{"compound": "YPSe₄", "space_group": "P1̄, No. 2", "method": "rVV10", "remark": "doubtful", "hole mass (harmonic mean over directions) [m_e]": 1.133}
{"compound": "InBiO4", "space_group": "Cmmm", "method": "mBJ", "hole mass (harmonic mean over directions) [m_e]": 1.974}
{"compound": "CsNaSeF₆", "space_group": "P312, No. 149", "method": "TASK", "remark": "doubtful", "hole mass (harmonic mean over directions) [m_e]": 6.620}
{"compound": "CaMgVI₆", "space_group": "P312, No. 149", "method": "r2SCAN+D3(BJ)-ATM", "remark": "doubtful", "hole mass (harmonic mean over directions) [m_e]": 2.836}
{"compound": "Ba2CuAuO4", "space_group": "C2/m", "method": "SCAN+rVV10", "hole mass (harmonic mean over directions) [m_e]": 1.451}
{"compound": "SrSe₃", "space_group": "Pc, No. 7", "method": "DFT (PBEsol)", "hole mass (harmonic mean over directions) [m_e]": 0.134, "shear modulus (Hill average) [GPa]": 12.75, "Young's modulus (Hill average) [GPa]": 33.97, "Poisson's ratio (Hill average)": 0.332, "longitudinal speed of sound in a polycrystal [km/s]": 3.205}
{"compound": "Li₂In₂STe₃", "space_group": "C2, No. 5", "method": "EV93", "hole mass (harmonic mean over directions) [m_e]": 0.473}
{"compound": "Ba₂SrW₂O₉", "space_group": "R3̄m, No. 166", "method": "r2SCAN+D3(BJ)", "remark": "doubtful", "hole mass (harmonic mean over directions) [m_e]": 1.653}